Simulation summary

r2SCAN+rVV10 run on wurtzite ZnO with Sr on 8.33% of the cation sites, stress-free, one quasi-random Zn44Sr4O48 cell, lowest unconstrained path found for polarization reversal in 48 formula units finished: V/N_cation at the transition state = 24.94 Å³, c/a (TS) = 1.587, computed band-gap energy (at the transition state) = 1.40 eV
r2SCAN+rVV10 run on Sr,Ta-codoped polar orthorhombic ZrO2 (Pca2₁) with 3.12% Sr and 6.25% Ta on the cation sites, zero external stress, random alloy modelled by one Zr29Ta2SrO64 SQS finished: volume per cation site = 34.02 Å³, mean polar shift of the anions from ideal fluorite positions = 0.290 Å
r2SCAN+rVV10 run on La-substituted wurtzite Al0.75Sc0.25N (16.7% cation-site substitution), film orientation (0001), biaxial strain +3%, one Al28Sc12La8N48 SQS, switching path: uniform, via layered hexagonal finished: V/N_cation at the transition state = 24.42 Å³, c/a (TS) = 1.356, computed band-gap energy (at the transition state) = 1.59 eV
r2SCAN+rVV10 run on ZrO2:Ba (Pca2₁, 6.25% cation-site substitution, 3.12% of O sites vacant for charge balance), (111) film, in-plane biaxial strain +2%, a single quasi-random Zr30Ba2O62 configuration (remark: the polar phase is strongly distorted) finished: volume per cation site = 35.07 Å³, mean polar shift of the anions from ideal fluorite positions = 0.196 Å, in-plane film stress, averaged over the two in-plane directions (tensile > 0) = 2.7 GPa
r2SCAN+rVV10 run on polar orthorhombic (Pca21) Hf0.5Zr0.5O2 with Sc on 6.25% of the cation sites and compensating vacancies on 1.56% of the O sites, clamped to the polar phase's (001) plane at 0% biaxial strain, in its own lowest orientation, one quasi-random Hf15Zr15Sc2O63 cell finished: volume per cation site = 33.51 Å³, in-plane film stress, averaged over the two in-plane directions (tensile > 0) = 0.0 GPa
r2SCAN+rVV10 run on wurtzite AlN with Ca on 16.7% of the cation sites and Hf on 16.7% of the cation sites, stress-free, one quasi-random Al32Ca8Hf8N48 cell, lowest unconstrained path found for polarization reversal in 48 formula units finished: V/N_cation at the transition state = 24.53 Å³, c/a (TS) = 1.574, computed band-gap energy (at the transition state) = 2.08 eV
r2SCAN+rVV10 run on Pca2_1 Hf0.5Zr0.5O2:Nb with 12.5% Nb and 3.12% charge-compensating vacancies, both on the cation sublattice, zero external stress, random alloy modelled by one Zr14Hf13Nb4O64 SQS finished: volume per cation site = 33.23 Å³, mean polar shift of the anions from ideal fluorite positions = 0.297 Å
r2SCAN+rVV10 run on polar orthorhombic (Pca2_1) Hf0.5Zr0.5O2, Ga on 6.25% of cation sites, Sc on 6.25% of cation sites, compensating O vacancies on 3.12% of O sites, stress-free, single Hf14Zr14Ga2Sc2O62 special quasirandom structure, collective polarization reversal through the Pbcm intermediate with oxygen crossing the cation planes (remark: a more distorted form of the stress-free polar phase is lower; includes an atom's hop to another site) finished: V/N_cation at the transition state = 32.74 Å³, computed band-gap energy (at the transition state) = 3.99 eV
r2SCAN+rVV10 run on tetragonal (P42/nmc) HfO2 with Ca on 3.12% of the cation sites and compensating vacancies on 1.56% of the O sites, clamped to the polar phase's (111) plane at +2% biaxial strain, in its own lowest orientation, one quasi-random Hf31CaO63 cell (remark: the tetragonal cell is distorted, and is tetragonal only on average) finished: volume per cation site = 33.65 Å³, in-plane film stress, averaged over the two in-plane directions (tensile > 0) = 2.3 GPa
r2SCAN+rVV10 run on wurtzite AlN with Lu on 33.3% of the cation sites, (0001) film at -1% biaxial strain, one quasi-random Al32Lu16N48 cell, lowest unconstrained path found for polarization reversal in 48 formula units finished: V/N_cation at the transition state = 24.44 Å³, c/a (TS) = 1.602, computed band-gap energy (at the transition state) = 3.20 eV
r2SCAN+rVV10 run on tetragonal (P42/nmc) HfO2 with Lu on 6.25% of the cation sites and Nb on 6.25% of the cation sites, stress-free, one quasi-random Hf28Lu2Nb2O64 cell finished: volume per cation site = 33.21 Å³
r2SCAN+rVV10 run on wurtzite Al0.75Sc0.25N with La on 8.33% of the cation sites, (0001) film at +2% biaxial strain, one quasi-random Al32Sc12La4N48 cell finished: volume per cation site = 24.34 Å³, lattice constant ratio (c/a) = 1.485, mean wurtzite u value = 0.4031, in-plane film stress, averaged over the two in-plane directions (tensile > 0) = 5.4 GPa
r2SCAN+rVV10 run on polar orthorhombic (Pca21) Hf0.5Zr0.5O2 with Y on 6.25% of the cation sites and compensating vacancies on 1.56% of the O sites, (001) film at 0% biaxial strain, one quasi-random Hf15Zr15Y2O63 cell finished: volume per cation site = 33.86 Å³, mean polar shift of the anions from ideal fluorite positions = 0.272 Å, in-plane film stress, averaged over the two in-plane directions (tensile > 0) = 0.0 GPa
r2SCAN+rVV10 run on Hf0.5Zr0.5O2:(Gd,F) in the polar Pca2₁ phase, 3.12% cation-site Gd and 1.56% anion-site F, fully relaxed, one Zr16Hf15GdO63F SQS, lowest unconstrained polarization switching pathway found for 32 f.u. (remark: 4f levels left out) finished: V/N_cation at the transition state = 33.50 Å³, computed band-gap energy (at the transition state) = 4.63 eV
r2SCAN+rVV10 run on polar orthorhombic (Pca21) HfO2 with Mn on 9.38% of the cation sites and compensating vacancies on 4.69% of the O sites, stress-free, one quasi-random Hf29Mn3O61 cell, uniform polarization reversal with the polar and spacer layers swapping roles (remark: the polar phase is strongly distorted) finished: V/N_cation at the transition state = 33.30 Å³, computed band-gap energy (at the transition state) = 2.15 eV
r2SCAN+rVV10 run on vacancy-compensated Mg-substituted B1-GaN (dopant cation fraction 6.25%, 2.08% of N sites empty), zero external stress, random alloy modelled by one Ga45Mg3N47 SQS finished: volume per cation site = 18.80 Å³
r2SCAN+rVV10 run on antipolar orthorhombic (Pbca) ZrO2 doped with 6.25 cat.% Y, charge-compensated by oxygen vacancies on 1.56% of the O sites, polar-phase (001) in-plane lattice, ε∥ = -1%, this phase in its lowest-energy epitaxial orientation, single quasirandom Zr30Y2O63 supercell finished: volume per cation site = 33.73 Å³, in-plane film stress, averaged over the two in-plane directions (tensile > 0) = -3.0 GPa
r2SCAN+rVV10 run on Ge-doped polar orthorhombic ZrO2 (Pca2₁) with Ge on 6.25% of cation sites, film orientation (111), biaxial strain 0%, one Zr30Ge2O64 SQS, switching path: uniform, via Pbcm, oxygen through the cation planes finished: V/N_cation at the transition state = 33.06 Å³, computed band-gap energy (at the transition state) = 4.01 eV
r2SCAN+rVV10 run on Hf0.5Zr0.5O2:Mg (Pca2₁, 3.12% cation-site substitution, 1.56% of O sites vacant for charge balance), (111) film, in-plane biaxial strain -2%, a single quasi-random Zr16Hf15MgO63 configuration finished: volume per cation site = 32.80 Å³, mean polar shift of the anions from ideal fluorite positions = 0.283 Å, in-plane film stress, averaged over the two in-plane directions (tensile > 0) = -7.8 GPa
r2SCAN+rVV10 run on polar orthorhombic (Pca21) Hf0.5Zr0.5O2 with Sr on 3.12% of the cation sites and compensating vacancies on 1.56% of the O sites, (111) film at -1% biaxial strain, one quasi-random Zr16Hf15SrO63 cell finished: volume per cation site = 33.38 Å³, mean polar shift of the anions from ideal fluorite positions = 0.288 Å, in-plane film stress, averaged over the two in-plane directions (tensile > 0) = -3.8 GPa
r2SCAN+rVV10 run on HfO2:Ba (Pca2₁, 3.12% cation-site substitution, 1.56% of O sites vacant for charge balance), biaxially strained (-2%) (001) film, single Hf31BaO63 SQS, coherent polarization reversal through the tetragonal structure (remark: the tetragonal structure is distorted) finished: V/N_cation at the transition state = 32.61 Å³, computed band-gap energy (at the transition state) = 4.79 eV
r2SCAN+rVV10 run on In-substituted wurtzite GaN (16.7% cation-site substitution), (0001) film, in-plane biaxial strain 0%, a single quasi-random Ga40In8N48 configuration finished: volume per cation site = 23.86 Å³, lattice constant ratio (c/a) = 1.625, mean wurtzite u value = 0.3773, in-plane film stress, averaged over the two in-plane directions (tensile > 0) = 0.0 GPa
r2SCAN+rVV10 run on Ga-substituted wurtzite Al0.67Sc0.33N (8.33% cation-site substitution), film orientation (0001), biaxial strain +2%, one Al28Sc16Ga4N48 SQS, switching path: uniform, via layered hexagonal finished: V/N_cation at the transition state = 21.30 Å³, c/a (TS) = 1.330, computed band-gap energy (at the transition state) = 1.87 eV
r2SCAN+rVV10 run on wurtzite GaN with B on 4.17% of the cation sites, (0001) film at +1% biaxial strain, one quasi-random Ga46B2N48 cell, lowest unconstrained path found for polarization reversal in 48 formula units finished: V/N_cation at the transition state = 22.79 Å³, c/a (TS) = 1.634, computed band-gap energy (at the transition state) = 2.25 eV